Calculated properties

At the DFT-r2SCAN level, LaNi2BiSb (space group P4/nmm) shows a volume per atom of 21.2 Å3/atom.

At the PBEsol+DMFT level, Lu substituting for Bi in rhombohedral BiFeO3 (space group R3c) (1 in 8) shows a largest local d moment surviving at long times in the paramagnet of 4.687 Bohr magnetons and a largest instantaneous d-shell magnetic moment of 4.716 Bohr magnetons.

According to DFT-r2SCAN, a Ni<sub>Cu</sub> center (6-fold site) in Co<sub>3</sub>Cu<sub>3</sub>S<sub>8</sub> (space group R-3m) (site fraction 1/6) has an electronic density of states near the Fermi level (within about 0.4 eV) of 0.455 states/eV per atom.

According to DFT-HSE06, the (110) face of Cu<sub>2</sub>HgGeS<sub>2</sub>Te<sub>2</sub> (space group Fmm2) (14.5-Å-thick slab) (remark: doubtful: the cells may differ in a second way, such as a distortion that only some of them made, so their differences needn't come from the stated change) has a theoretical energy band gap of 0.73 eV.

At the rev-vdW-DF2 level, the (10-10) face of AlSiO<sub>3</sub> (space group P-31m) (16.4-Å-thick slab) shows a CBM depth below vacuum of 2.45 eV.

According to DFT-r2SCAN, the (110) face of ordered W<sub>0.1</sub>Mo<sub>0.9</sub> (space group P4/mmm) (6.6-Å-thick slab) has a work function φ of 4.77 eV.

According to DFT-r2SCAN, a neutral S<sub>i</sub> center in Ta<sub>2</sub>NbIn<sub>2</sub>S<sub>6</sub> (space group C2) (33-atom simulation cell) has an electronic density of states near the Fermi level (within about 0.4 eV) of 0.283 states/eV per atom.

At the DFT-HSE06 level, Bi3SbO2S4 (space group Cm) (remark: doubtful: it includes the strain energy of another functional's geometry) shows an energy relative to the composition-weighted average of Bi<sub>2</sub>OS<sub>2</sub> and Sb<sub>2</sub>OS<sub>2</sub> in their Cmc21 forms of -9.209 meV per atom.

According to EAM (force field), Ta<sub>2</sub>MoPd (space group P4/mmm) has a frequency of the lowest Γ-point optical mode (negative values denote imaginary frequencies) of 102.0 1/cm.

According to DFT-PBEsol, the (100) face of CaPd<sub>2</sub>InGa (space group P4/nmm) (4.3-Å-thick slab) (remark: doubtful) has a work function φ of 3.87 eV.

According to r2SCAN+D3(BJ)-ATM, a Se<sub>Br</sub> center in InSb<sub>2</sub>O<sub>4</sub>Br (space group P4/mmm) (site fraction 1/4) has an energy of substitution of 2.24 eV.

According to DFT-PBEsol, Rb<sub>5</sub>K<sub>3</sub>Th<sub>2</sub>Se<sub>8</sub> (space group P1) has a volume per atom of 38.2 Å3/atom.